{"formula": "tetragonal ordered Hf0.25Zr0.75S2", "sg": "I-42m", "case": "pressure: 1 GPa", "xc": "GGA-PBEsol", "volume [Å^3/atom]": 20}
{"formula": "CoNiCu", "sg": "Cm", "xc": "EAM (force field)", "volume [Å^3/atom]": 11}
{"formula": "trigonal CdS6Zn5", "sg": "P3m1", "xc": "PET-OMAD-S (machine-learned potential)", "volume [Å^3/atom]": 20}
{"formula": "monoclinic ordered InGa0.5Al0.5Se3", "sg": "Cm", "xc": "MACE-MPA-0 (machine-learned potential)", "volume [Å^3/atom]": 25}